{"compound": "bare monoclinic ZrO2(001)", "system": "ordered monolayer of the phosphonic acid C6H7O3P (R-PO(OH)2 → RPO3H* + H*, R = phenyl, H* on a surface anion)", "method": "BEEF-vdW on rev-vdW-DF2 geometries", "remark": "this kind of calculation missed its lab check; at one density or more, includes a rearrangement of the surface; at one density or more, protons moved, so the layer isn't quite the equation's product", "coverage Γ with the lowest energy per adsorbed molecule (2.48 or 3.73) [molecules/nm²]": 2.48}
{"compound": "adsorbate-free Re(0001) surface", "system": "ordered monolayer of the phosphonic acid C8H19O3P (R-PO(OH)2 → RPO3H* + ½ H2, R = octyl)", "method": "r2SCAN+rVV10 on rev-vdW-DF2 geometries", "remark": "this kind of calculation missed its lab check", "packing density with the lowest energy per molecule among 3.81, 4.36 and 5.08 [molecules/nm²]": 5.08}
{"compound": "clean β-Ga2O3(010)", "system": "ordered monolayer of the sulfonic acid C12H26O3S (R-SO3H → RSO3* + H*, R = dodecyl, H* on a surface anion)", "method": "rev-vdW-DF2", "remark": "this kind of calculation missed its lab check", "packing density with the lowest energy per molecule among 1.46, 2.91 and 4.37 [molecules/nm²]": 1.46}
{"compound": "pristine (101) face of TiO2 in the anatase structure", "system": "ordered monolayer of the carboxylic acid C12H24O3 (R-COOH → RCOO* + H*, R = 11-hydroxyundecyl, H* on a surface anion)", "method": "rev-vdW-DF2", "remark": "this kind of calculation missed its lab check", "packing density with the lowest energy per molecule among 2.58, 3.45 and 5.17 [molecules/nm²]": 5.17}